Crystal & Space group & Case & Method & Result \\
\hline
HfSSe & R3m & - & PBE0@PBE & calculated energy gap 1.68 eV \\
NiCo$_{2}$Pd & P2$_{1}$/m & ε$_{biax}$ = +2% in the (100) plane & PET-OMat-S (machine-learned potential) & volume per atom 12.4 Å3/atom \\
K$_{5}$Cl$_{4}$Br & R-3m & - & r2SCAN+D4 & calculated energy gap 5.32 eV \\
Ga$_{3}$InSe$_{4}$ & P3m1 & uniaxial strain ∥ [11-20]: +1.2% & revPBE+D3(BJ) & strain energy 0.894 meV/atom; σ$_{uniaxial}$ (tensile > 0) 0.837 GPa \\